First-principles data

Within r²SCAN, a Pb_Ir center in Sc6IrTe2 [No. 157] (1/6 substitution) is found to have a substitutional energy of 1.44 eV.

Within LDA, a P_In center in chalcopyrite AgInTe2 (1/8 substitution) (remark: doubtful: it includes the strain energy of another functional's geometry) is found to have a substitutional energy of 2.17 eV.

Within PBEsol, a Se_S center in HgGe2S2 [No. 166] (1/14 substitution) is found to have a substitutional energy of 0.08 eV.

Within HSE06, a Cl_O center (site 3 of 4) in Ba2VO4 [No. 14] (1/16 substitution) (remark: doubtful: it includes the strain energy of another functional's geometry) is found to have a substitutional energy of 2.35 eV.

Within OFR2, a Pb_Sr center (site 2 of 2) in Sr5Cu2O8 [No. 139] (1/15 substitution) (remark: doubtful: it includes the strain energy of another functional's geometry) is found to have a substitutional energy of 3.84 eV.

Within PET-MAD-S 1.6 (machine-learned potential), an As_Se center in CdHgSe2 [No. 122] (1/16 substitution) is found to have a substitutional energy of 1.41 eV.

An As_Te center (site 1 of 2) in Cd2Hg2SeTe3 [No. 25] (1/12 substitution) was studied in PBEsol, where its substitutional energy equals 1.05 eV.

Pt substituting for Al in Ti3AlC2 [P63/mmc] (1 in 8) was studied in r2SCAN+rVV10, where its substitutional energy equals -0.22 eV.